With HSE06, we obtain for Pb replacing In in Nb₄InGaB₂ [P6̄m2, No. 187] (sublattice concentration 1/4) a density of states N(E) averaged over approximately E_F ± 0.4 eV of 0.270 states/eV per atom.